1. trigonal BaIrSbO₆(0001) surface [P312], a half-occupied layer of Ba termination above 3 O: r²SCAN empty surface states below conduction bottom 0.13 eV, tensile surface stress averaged over directions -0.7 N/m
2. monoclinic Ca₂CoSbO₆(001) surface [P2₁/c], 2 O termination above CoSb and, on the other side, Ca₂O₂ termination above 2 O: r²SCAN+U mean surface energy 1.29 J/m², filled surface states above valence top 0.14 eV, mean tensile surface stress averaged over directions 0.5 N/m
3. Ta2O3(TeO3)2 [P21/c], Te vacancy, site 4e at 0.13 0.64 0.82, in the growth that favours it most: r²SCAN with HSE06 band edges formation energy with Fermi level in mid gap 4.39 eV
4. hexagonal Zr₆PtSb₂(0001) surface [P6̄2m], Zr₃Sb₂ termination above Zr₃Pt: r²SCAN work function 3.68 eV
5. orthorhombic ScPtGa₂(010) surface [Cmcm], Sc termination above 2 Ga: r²SCAN tensile surface stress averaged over directions 0.9 N/m
6. BaZnAsF [P4/nmm], (101) surface, ending in As over ZnF, from the bulk band edges: r²SCAN ionization potential 4.20 eV
7. rhombohedral MgAl₂S₄ [R3̄m], Mg-site Li: r²SCAN+rVV10 with HSE06 band edges unpaired electrons (charge +1) 0.00, unpaired electrons (charge 0) 1, unpaired electrons (charge -1) 0.00
8. VFeP [Pnma], (210) surface, ending in P over V: r²SCAN surface energy 2.07 J/m²
9. BiSb3Te6 [R-3m]: r²SCAN+rVV10 layer electron affinity 4.24 eV, layer thickness between outermost nuclei 7.44 Å, layer strain when freed -0.5 %, layer spacing in the crystal 10.37 Å, shortest contact between layers 3.87 Å
10. Sn2O(CN2) [Pccn], N on Sn's site, in equilibrium with the phases into which the crystal would decompose: r²SCAN with HSE06 band edges formation energy with Fermi level in mid gap 2.19 eV
11. C28H26Mn2N4O10 [P-1], (011) surface, ending in H (out of CH) over 2 H (out of C3H3O), 2 H, half a plane of C, C3HO (out of C3H3O), H, C (out of CH) and CHNO, from the bulk band edges: r²SCAN+rVV10 ionization potential 3.99 eV
12. hexagonal SrCuSb [P6₃/mmc], Sr-site vacancy: HSE transition level above valence band (0/-1) 0.00 eV, transition level below conduction band (0/-1) 0.40 eV, transition level above valence band (-1/-2) 0.03 eV, transition level below conduction band (-1/-2) 0.37 eV
13. monoclinic C₁₀H₁₄N₂O₈P₂Zn₂(102̄) surface [P2₁/c], H (out of ZnH) termination above C (out of CPO), N, H, C and H, from the bulk band edges: HSE electron affinity 3.30 eV
14. In₂V₀.₆₂₅Ti₀.₃₇₅O₅ [Pna2₁], random substitutional alloy: HSE computed band gap 2.14 eV
15. orthorhombic ordered Sr₀.₇₅Ca₀.₂₅FeO₃ [Amm2]: r²SCAN nearest neighbours (Fe–O) 1.89 Å, nearest neighbours (Ca–O) 2.59 Å, nearest neighbours (Sr–O) 2.63 Å
16. orthorhombic BaSrSi(100) surface [Pnma], Ba termination above Sr: r²SCAN (remark: The ionisation energy lies outside the usual range, so it may be wrong) tensile surface stress averaged over directions 1.1 N/m